Computed values

* orthorhombic PtNiGe2 (#26), +2.4% (001) biaxial strain, out-of-plane dimension fixed: PET-MAD-S 1.6 (machine-learned potential) energy relative to the unstrained cell 13.64 meV/atom, mean in-plane stress, positive in tension 5.687 GPa
* monoclinic In2SeS (#6), -2% uniaxial deformation along [100]: MACE-MPA-0+D3(BJ) (machine-learned potential) energy relative to the unstrained cell 2.267 meV/atom, uniaxial stress, positive in tension -1.255 GPa
* rhombohedral Ti2CN (#166), +3% uniaxial deformation along [1-100]: PET-MAD-S 1.6 (machine-learned potential) energy relative to the unstrained cell 11.12 meV/atom, uniaxial stress, positive in tension 12.10 GPa
* tetragonal BaTiO3 (P4mm), +2% biaxial strain in the (001) plane: r²SCAN energy relative to the unstrained cell 8.745 meV/atom, mean in-plane stress, positive in tension 5.403 GPa
* hexagonal W6AlSiC4 (#187), -2% uniaxial deformation along [1-100]: MACE-MPA-0 (machine-learned potential) energy relative to the unstrained cell 3.786 meV/atom, uniaxial stress, positive in tension -5.133 GPa
* Zn2PCl (P3m1), +1% biaxial strain in the (0001) plane: PBE+D3 energy relative to the unstrained cell 1.678 meV/atom, mean in-plane stress, positive in tension 1.327 GPa
* Cu6SnMoS8 (Pm), -0.5% biaxial strain in the (001) plane: PET-MAD-S 1.6 (machine-learned potential) energy relative to the unstrained cell 0.336 meV/atom, mean in-plane stress, positive in tension -0.577 GPa
* YScTa2O8 (P2), -1.6% uniaxial strain along [010]: GGA-PBEsol energy relative to the unstrained cell 1.029 meV/atom, uniaxial stress, positive in tension -1.366 GPa
* cubic Cu2O (dicopper oxide) (#224), biaxial ε∥ = +1.2%, (111) plane: revPBE+D3 energy relative to the unstrained cell -0.553 meV/atom, mean in-plane stress, positive in tension -0.432 GPa
* SnSe (tin(II) selenide), ultrathin sheet, ε_biax = +4.8% in plane: SevenNet-0 (machine-learned potential) energy relative to the unstrained cell 22.05 meV/atom, mean in-plane stress, positive in tension 1.359 N/m
* K2SeBr6 (Fm-3m), +0.5% biaxial strain in the (001) plane: GGA-PBEsol energy relative to the unstrained cell 0.076 meV/atom, mean in-plane stress, positive in tension 0.101 GPa
* orthorhombic Pd3Cu (#65), +1.6% (001) biaxial strain, out-of-plane dimension fixed: GGA-PBE (remark: doubtful) energy relative to the unstrained cell 7.904 meV/atom
* monoclinic BaSrTi2O6 (BST 50/50) (#6), -1.5% uniaxial deformation along [100]: PET-OMAD-S (machine-learned potential) energy relative to the unstrained cell 0.782 meV/atom, uniaxial stress, positive in tension -1.576 GPa
* hexagonal trirubidium arsenide, +2% (0001) biaxial strain, out-of-plane dimension fixed: MACE-MPA-0 (machine-learned potential) energy relative to the unstrained cell 3.057 meV/atom, mean in-plane stress, positive in tension 0.533 GPa
* orthorhombic Hf2TiCN2 (#44), biaxial ε∥ = +1.5%, (001) plane: SevenNet-0 (machine-learned potential) energy relative to the unstrained cell 6.936 meV/atom, mean in-plane stress, positive in tension 6.476 GPa
* W5GeSi9 (Imm2), -3.6% uniaxial strain along [010], other dimensions held: PET-OMAD-S (machine-learned potential) energy relative to the unstrained cell 22.31 meV/atom, uniaxial stress, positive in tension -15.17 GPa